First-principles data

Calculations on La in place of Al at the 180° domain wall on (10-10) in wurtzite AlN (the zigzag inversion boundary IDB*, charge 0, one defect per 185 Å² of wall, wall moving held flat) with PBEsol on r2SCAN+rVV10 geometries (remark: not checked against measurements; the path didn't fully converge) yield a barrier for the wall to step through the defect (easier direction) of 5.534 eV, a barrier for the wall to step through the defect (harder direction) of 5.668 eV, a highest overall climb for the wall to pass the defect (easier direction) of 5.666 eV and a highest overall climb for the wall to pass the defect (harder direction) of 5.723 eV.